DFT results

Br2 on amorphous HfO2 with 6.7 OH/nm², molecular adsorption, coverage 0.84 nm⁻² by RPBE-D3//r²SCAN+rVV10 (remark: not checked against measurements; one small patch, and a learned potential made the glass) → adsorption energy (negative if bound) -0.68 eV
RuO2 adsorbed on Ru(0001) precovered with 3.9 C per nm², 1.02 nm² cell by optB88-vdW//rev-vdW-DF2 (remark: the same calculation in rev-vdW-DF2 missed its lab check on clean surfaces; the search may have missed a lower arrangement of the layer) → adsorption energy (negative if bound) -4.58 eV, change in adsorption energy from the clean surface (positive if weaker) 0.38 eV
CF3COOH on amorphous Al2O3 with 7.2 OH/nm², molecular adsorption, coverage 0.90 nm⁻² by ωB97M-V//r²SCAN+rVV10 (remark: not checked against measurements; one small patch, and a learned potential made the glass; the surface is metastable, as it has a lower form; at best metastable, as a reacted form is lower in r2SCAN+rVV10) → adsorption energy (negative if bound) -1.28 eV
(CH3)3CNH2 adsorbed on Mo(321) by optB88-vdW//rev-vdW-DF2 (remark: the same calculation in rev-vdW-DF2 missed its lab check) → adsorption energy (negative if bound) -1.59 eV, formation energy (against CH4(g), NH3(g) and H2(g)) 1.01 eV
H2O2 adsorbed on α-quartz SiO2(0001) with 9.7 geminal silanols per nm², coverage 0.70 per nm², intact by r²SCAN+rVV10 (remark: this method missed its lab check) → adsorption energy (negative if bound) -0.63 eV
SiH4 on the fully Si–H terminated Si(111) surface, molecular adsorption, coverage 0.87 nm⁻² by r²SCAN+rVV10 (remark: not checked against measurements) → adsorption energy (negative if bound) -0.12 eV
SiH2I2/β-Si3N4(0001) with 6.0 F nm⁻² and 6.0 NH nm⁻², molecular adsorption, coverage 0.67 nm⁻² by ωB97M-V//r²SCAN+rVV10 (remark: not checked against measurements) → adsorption energy (negative if bound) -0.55 eV
adsorbed SiCl2F2 on Si–Ti-terminated C54-TiSi2(131) (lattice constants ordered a < b < c) by RPBE//rev-vdW-DF2 (remark: the same calculation in rev-vdW-DF2 missed its lab check) → adsorption energy (negative if bound) 0.02 eV, formation energy (against HF(g), SiH4(g), HCl(g) and H2(g)) -3.67 eV
CH2NH/Ir(111) by rev-vdW-DF2 (remark: this method missed its lab check) → adsorption energy (negative if bound) -1.91 eV, formation energy (against CH4(g), NH3(g) and H2(g)) 0.49 eV